Simulation summary

tetragonal CaSe₂ (calcium selenide) (I4/mmm) by DFT (LDA) (remark: doubtful: it includes the strain energy of another functional's geometry) -> formation energy -1.2 eV/atom